{"compound": "Be(NH2)Br", "space_group": "C2221, orthorhombic", "method": "an optimally tuned hybrid with spin-orbit coupling", "calculated energy band gap [eV]": 8.18}